Simulation summary

- In3AgTe4 (P-4m2, no. 115): r²SCAN+rVV10 hole eff. mass (ab plane) 0.67 m_e, hole mass parallel to the c-axis 0.28 m_e
- Sn4Co6La (P-6m2, no. 187): r²SCAN density of states at the Fermi level 0.35 per eV per atom
- Ga2Cu2Ni5 (C2/m, no. 12): r²SCAN second-order elastic constant C11 231 GPa, second-order elastic constant C12 139 GPa, second-order elastic constant C13 173 GPa, second-order elastic constant C22 240 GPa, second-order elastic constant C23 164 GPa, second-order elastic constant C33 218 GPa
- K2TlGaO4 (I-4): r²SCAN O-site Vzz 8.98 ×10²¹ V/m², ηQ(O) 0.55, magnitude of the O quadrupole coupling constant 5.56 MHz, highest-frequency O NQR line 1.58 MHz